Computed values

Crystal & Case & Method & Remark & 7th highest guest harmonic frequency in the frozen-host approximation [cm⁻¹] & 8th highest guest harmonic frequency in the frozen-host approximation [cm⁻¹] & 9th highest guest harmonic frequency in the frozen-host approximation [cm⁻¹] \\
\hline
amorphous Y$_{2}$Si$_{2}$O$_{7}$ network & one H2O molecule, static, min.-energy site, 1 cell, d(center–nearest atom) = 2.35 Å in pristine glass, min. contact d(H···O) = 1.63 Å & r2SCAN+rVV10 & a learned potential made the glass; for the intact gas, which may also react with the glass & 350 & 280 & 260 \\